Calculated properties

When rhombohedral CuGeAsTe(0001) [R3m] is calculated with r2SCAN+rVV10, the E_surf is 0.6 J/m2.
We ran r2SCAN+U on hexagonal CoAuO2 [P63/mmc] and found that its formation energy is -0.9 eV/atom.